{"compound": "As₄Se₅I₂", "space_group": "R3̄m", "method": "hybrid DFT (HSE06)", "calculated band gap [eV]": 0.91}
{"compound": "InCuCl₂", "space_group": "I4̄m2", "method": "hybrid DFT (HSE06)", "calculated band gap [eV]": 2.66}
{"compound": "SnSr₂B₆S₁₂", "space_group": "Cc", "method": "hybrid DFT (HSE06)", "calculated band gap [eV]": 3.04}
{"compound": "DyBO₃", "space_group": "P2₁2₁2₁", "method": "hybrid DFT (HSE06)", "remark": "4f levels left out", "calculated band gap [eV]": 6.97}
{"compound": "Ce₃Li₂P₂O₄", "space_group": "I4/mmm", "method": "DFT (r2SCAN)", "calculated band gap [eV]": 0.00}
{"compound": "ordered ZnTe₀.₅Se₀.₅", "space_group": "I4̄2d", "method": "hybrid DFT (HSE06)", "calculated band gap [eV]": 2.29, "expt.": "ZnTe0.5Se0.5 (alloy, F-43m): band gap = 2.12 eV"}
{"compound": "HgLi₄P₂", "space_group": "R3̄m", "method": "an optimally tuned hybrid with spin-orbit coupling", "calculated band gap [eV]": 1.42}
{"compound": "LiSr₂BO₃F₂", "space_group": "P4̄2₁m", "method": "DD-r²SCANH with spin-orbit coupling", "calculated band gap [eV]": 7.85}
{"compound": "SnCs₂Cl₄", "space_group": "Aea2", "method": "hybrid DFT (HSE06)", "calculated band gap [eV]": 3.47}
{"compound": "MoLi₄O₅", "space_group": "P1̄", "method": "hybrid DFT (HSE06)", "calculated band gap [eV]": 4.34}
{"compound": "PbZrAs₂O₈", "space_group": "C2/m", "method": "hybrid DFT (HSE06)", "calculated band gap [eV]": 5.00}
{"compound": "GaSbO₄", "space_group": "Cmmm", "method": "hybrid DFT (HSE06)", "calculated band gap [eV]": 3.12}